Simulation summary

rev-vdW-DF2//r²SCAN+rVV10 run on amorphous Al2O3 with 7.2 F/nm², reaction Al(HCOO)* + 2 F* → Al vacancy + AlF2(HCOO)(g) at a top Al atom (originally bonded to 2 O and 2 F), lateral cell area of 1.11 nm² (remark: not checked against measurements; one patch of a glass that a learned potential made; the surface is metastable, as it has a lower form) finished: energy cost of releasing the etch product from the surface into the gas phase = 2.77 eV
ωB97M-V//r²SCAN+rVV10 run on AlF3 in amorphous form, reaction Al(acac)3* → Al vacancy + Al(acac)3(g) at a top Al atom (originally bonded to 5 F), lateral cell area of 1.39 nm² (remark: not checked against measurements; a state may be metastable; crowded by its periodic images; one site of one small amorphous model) finished: energy cost of releasing the etch product from the surface into the gas phase = 3.46 eV